DFT results

Q: What does PBEsol give for an In_Si center (next to 1 Ge, 4 Mo, 4 Si and 1 W) in WMoGeSi3 (P4mm, No. 99) (biaxial ε∥ = +0.75% on (001), 16.7% In)?
A: The density of states within about 0.4 eV of the Fermi level is 0.274 states/eV per atom.

Q: What does HSE06 give for As substituting for Ni (11-fold site) in Ni2Ge (P63/mmc) (1 in 24)?
A: The density of states within about 0.4 eV of the Fermi level is 0.316 states/eV per atom.

Q: What does SevenNet-l3i5 (machine-learned potential) give for In5NP2As2 (Cm, No. 8)?
A: The formation energy is -0.10 eV/atom.

Q: What does PBEsol give for a Fe_Cu center in Ru2NiCu (P4/mmm, No. 123) (1-in-9 replacement) (remark: doubtful)?
A: The net spin moment of the cell is 1.708 μB.

Q: What does PBEsol give for Nb8Sn (I4/mmm, No. 139)?
A: The elastic constant C33 is 246.0 GPa, the elastic constant C44 is 51.06 GPa, the Poisson's ratio (Hill average) is 0.395, the longitudinal speed of sound in a polycrystal is 5.030 km/s, the transverse speed of sound in a polycrystal is 2.099 km/s and the elastic Debye temperature is 270.0 K.

Task: estimate the HISS result for AgAl3As2Te2 (P-4m2, No. 115).
Answer: mean electron effective mass 0.37 m_e

Q: What does r²SCAN give for the (100) surface plane of Ba2GaAsP (Pmmn, No. 59) (slab thickness = 8.6 Å)?
A: The ionization energy is 3.87 eV.

Task: estimate the r²SCAN result for the (100) surface plane of Cs2IrFCl5 (I4mm, No. 107) (slab thickness = 14.2 Å) (remark: doubtful: the smearing may have much effect on the result).
Answer: computed band gap 0.17 eV

Task: estimate the HSE06 result for a Ba_i^× center in Ba2Al (I4/mmm, No. 139) (27-site supercell).
Answer: density of states within about 0.4 eV of the Fermi level 0.703 states/eV per atom

Task: estimate the vdW-DF result for Ga substituting for Sn in D019 Ti3Sn (P63/mmc) (1 in 6) (remark: doubtful: it includes the strain energy of another functional's geometry).
Answer: substitution energy -0.15 eV

Q: What does r²SCAN give for an Au_Ga^× center (4-fold site) in SrPdAuGa2 (Cmme, No. 67) (30-site supercell)?
A: The density of states within about 0.4 eV of the Fermi level is 0.457 states/eV per atom.

Task: estimate the HSE06 result for the (110) surface plane of MgZr2Ti (P4/mmm, No. 123) (slab thickness = 4.3 Å) (remark: doubtful).
Answer: density of states within about 0.2 eV of the Fermi level 0.835 states/eV per atom

Q: What does HSE06 give for a neutral In vacancy (next to 1 Hf, 4 In and 7 Ti) in HfTi5In6 (Immm) (36-atom cell, from the pure elements) (remark: doubtful: it includes the strain energy of another functional's geometry)?
A: The formation energy is 2.57 eV.

Task: estimate the HSE06 result for the (100) surface plane of TaVO5 (P4/n, No. 85) (slab thickness = 13.6 Å).
Answer: ionization energy 8.43 eV

Task: estimate the r²SCAN result for a Vac_C^× center (3-fold site) in CaC4O4 (I4_1/amd, No. 141) (36-site supercell).
Answer: net spin moment of the cell 2 μB and largest spin moment on one atom 0.704 μB

Task: estimate the HSE06 result for the (101) surface plane of La4RhPd (P4/mcc, No. 124) (slab thickness = 4.7 Å) (remark: doubtful: it includes the strain energy of another functional's geometry).
Answer: surface energy 0.67 J/m2

Task: estimate the HSE06 result for a Ga_Zn center (site 1 of 3) in Ba2PdZn4Ge3 (C222, No. 21) (1-in-12 replacement).
Answer: density of states within about 0.4 eV of the Fermi level 0.205 states/eV per atom

Q: What does HSE12s give for the (10-10) surface plane of Ti2Pt3Cu3 (R32, No. 155) (slab thickness = 4.0 Å)?
A: The density of states within about 0.2 eV of the Fermi level is 0.574 states/eV per atom.

Task: estimate the PBEsol result for AgTlS (Pnma, No. 62).
Answer: volume 23.0 Å³/atom

Task: estimate the r²SCAN result for an As_Si center (site 2 of 2) in CaSi3 (I4/mmm, No. 139) (1-in-48 replacement).
Answer: lattice constant a 7.234 Å, lattice constant c 11.37 Å, mean distance from the doped site to its 5 nearest neighbours 2.685 Å and change in volume per atom 0.340 %

Q: What does r²SCAN give for Co4LiZnGe2 (P4/mmm)?
A: The volume is 11.2 Å³/atom.

Task: estimate the r²SCAN+D3(BJ) result for the (110) surface plane of Mg3ZnAl (C2/m, No. 12) (slab thickness = 8.4 Å).
Answer: density of states within about 0.2 eV of the Fermi level 0.419 states/eV per atom

Task: estimate the PET-MAD-S 1.6 (machine-learned potential) result for Al2B6P2Sb5As (Cm, No. 8).
Answer: volume 18.2 Å³/atom

Task: estimate the HSE06 result for the (11-20) surface plane of CaZrNi2Sb2 (R3m, No. 160) (slab thickness = 4.3 Å).
Answer: computed smallest direct gap 1.095 eV